{"compound": "Si diffusion along the Σ5 (001) twist grain boundary in bcc W", "method": "RPBE", "remark": "the same calculation in r2SCAN missed its lab check", "sum of migration energy along [310] and any defect formation energy [eV]": 2.34, "sum of migration energy along [-130] and any defect formation energy [eV]": 2.34, "minimum activation energy over directions, referenced to bulk diffusion [eV]": -2.34, "Q_gb − Q_v + E_seg (minimum over directions, E_seg < 0 for segregation) [eV]": -3.80}